GaNi₂Sc (No. 225) by PET-OMAD-S (machine-learned potential) (remark: without LO-TO splitting) => highest phonon wavenumber at q = 0 (without LO–TO splitting) 274 1/cm
marcasite-type RuAs2 (Pnnm), +2% biaxial strain in the (001) plane by PET-MAD-S 1.6 (machine-learned potential) (remark: without LO-TO splitting) => highest phonon wavenumber at q = 0 (without LO–TO splitting) 289 1/cm
zinc blende ZnO, +2.4% strain along the [110] axis, no transverse cell relaxation by DFT (PBE) => electron band mass 0.11 m_e [observed: unstrained ZnO (P63mc): electron mass 0.26 m_e (average over directions if wurtzite)]
α-Ti, P = 15 GPa by DFT (PBE) (remark: without LO-TO splitting) => highest phonon wavenumber at q = 0 (without LO–TO splitting) 251 1/cm
CdSi₂ (No. 164) by r2SCAN meta-GGA => theoretical energy gap 0.0 eV
CuNi (No. 123), fixed IrCu cell by MACE-MPA-0 (machine-learned potential) (remark: without LO-TO splitting) => highest phonon wavenumber at q = 0 (without LO–TO splitting) 177 1/cm
GaAgS₂ (No. 122), fixed AgGaSe₂ cell by DFT (PBEsol) => orientationally averaged effective hole mass (harmonic average) 0.279 m_e
ScInN2 (I-42d) by GW (G0W0 from PBE) => theoretical direct band gap 3.064 eV